According to HSE06, the point defect Be_Si in 4H-SiC (P6₃mc) (4H polytype, charge -1, spin 1/2, on the hexagonal site of Si, about Cs symmetry, nucleus: C with 3 Si at 1.85 to 1.86 Å, with the most spin) has an isotropic HFCC for ¹³C of 74.2 MHz, an anisotropic ¹³C HFC A_aniso (A∥ = A_iso + 2A_aniso) of 52.6 MHz, a Voronoi spin population of the atom of 0.576 electrons, a s-orbital spin population in the atom's PAW sphere of 0.021 electrons and a l = 1 component of the spin population in the atom's PAW sphere of 0.298 electrons. At the r2SCAN on HSE06 geometries level, Hᵢ-S_C in cubic C (Fd-3m) (charge 0, spin 1/2, about Cs symmetry, nucleus: C with 4 C at 1.52 to 1.60 Å, 2.77 Å from the atom with the most spin) (remark: in a test radical the isotropic part was over 25% off the all-electron value) shows an isotropic HFCC for ¹³C of 20.6 MHz and an anisotropic ¹³C HFC A_aniso (A∥ = A_iso + 2A_aniso) of 1.39 MHz.